Simulation summary

Formula  Symmetry  Case  Functional  Remark  Result
reduced-density amorphous InGaZnO4 (ρ = 4.75 g cm⁻³)  -  O atom (bonded to 2 Ga; to 3 Ga without the defect; 2.38 Å from the defect) at an O vacancy (charge 0; the missing O was bonded to 1 In and 2 Ga; nearest metals In at 1.6 Å, Ga at 1.6 Å, Ga at 2.5 Å, Ga at 3.3 Å and Ga at 3.6 Å)  r2SCAN  not checked against measurements; a learned potential made the glass; includes a lasting rearrangement of the glass; with the core hole its sign may differ  initial-state O 1s binding-energy shift (relative to its element's mean in the defect-free film) -0.13 eV; initial-state O 1s binding-energy shift (relative to the same atom without the defect) -0.69 eV
the reaction CH2C(C)CHC* → CH2CCHC* + C* on Ru(0001)  -  -  optB88-vdW//rev-vdW-DF2  not checked against measurements  reaction energy (each species adsorbed separately) 0.15 eV
amorphous SiO2 with 4.1 OH groups/nm²  -  Si atom (in H2ISi; bonded to 2 H and I, and to O of the surface) of the adsorbed product of the step O-H* + SiH2I2 → O-SiH2I* + HI, at a coverage of 0.69/nm²  r²SCAN+rVV10  one small patch, and a learned potential made the glass; the surface is metastable, as it has a lower form; the product may have lower forms  shortest bond length Si-H 1.47 Å; longest bond length Si-H 1.48 Å; bond length Si-I 2.46 Å; bond length Si-O (to the surface) 1.62 Å; height above the adsorbate-free surface's top heavy atom 0.4 Å
diamond cubic Si  Fd-3m  Al on Si's site next to Au on Si's site, charge +1, spin 1/2, about Cs symmetry, nucleus: Si with 3 Si at 2.34 to 2.36 Å and 1 Al at 2.42 Å, 6.13 Å from the atom with the most spin  r²SCAN on HSE06 geometries  -  net spin on the atom (in its Voronoi cell) 0.039 electrons